First-principles data

Zr3RuIr2 (Cmmm) by DFT (r2SCAN) -> ΔHf -0.81 eV atom⁻¹
NiNbO4 (I41md) by r2SCAN+U -> ΔHf -2.09 eV atom⁻¹
MoSCl (F-43m) by DFT (r2SCAN) -> ΔHf -1.10 eV atom⁻¹
La4AuAl (P21/m) by DFT (r2SCAN) -> ΔHf -0.44 eV atom⁻¹